Within HSE06@PBE, the (11-20) facet of ZnHgSSe (R3m, no. 160) (4.1 Å slab) is found to have a calculated direct band gap of 2.660 eV.
The neutral Ga self-interstitial (Ga(i)) in GaBAsSb (R3m, no. 160) (28-atom cell, μi = μi(pure element)) was studied in MACE-MPA-0 (machine-learned potential), where its defect formation enthalpy ΔHf equals 1.51 eV.
The (10-10) facet of MoW2N3 (P-62m, no. 189) (4.3 Å slab) was studied in DFT (PBE), where its vacuum work function equals 4.48 eV.
Zn substituting for Sc in ScGaO3 (R-3) (1 in 8) was studied in DFT (PBE), where its net spin magnetic moment per cell equals 0.999 μ_B and its largest on-site spin moment equals 0.083 μ_B.
Within DFT (PBE), the (001) facet of tetragonal scheelite VBiO4 (8.7 Å slab) is found to have an electron affinity (EA) of 4.97 eV.
A sheet of Mo2SSe2Te (P21/m) (2 layers) was studied in DFT-LDA, where its calculated bandgap energy equals 1.17 eV.
Within PBE0+D3(BJ)-ATM, the (11-20) facet of ZnCdSeTe (R3m, no. 160) (12.7 Å slab) is found to have a calculated bandgap energy of 2.69 eV.
Within DFT (PBEsol), SiGe5C6 (P31m) is found to have a volume of 12.1 Å³ per atom.
The (11-20) facet of HgMnSeTe (P3m1, no. 156) (8.8 Å slab) was studied in DFT-LDA (remark: not the ground state), where its largest on-site spin moment equals 4.737 μ_B.
Within WC, the (110) facet of c-BN (7.7 Å slab) is found to have an electron affinity (EA) of 4.34 eV. As measured, BN (cubic, F-43m) has an electron affinity of -0.3 eV.
Within PET-OMat-S (machine-learned potential), AlGaAsSb (Cm, no. 8) (remark: without LO-TO splitting) is found to have a highest Γ-point phonon frequency of 332 cm-1.
AlIn3O6 (R3) was studied in DFT (PBE) (remark: doubtful), where its hole conductivity effective mass (directional harmonic mean) equals 2.916 m_e.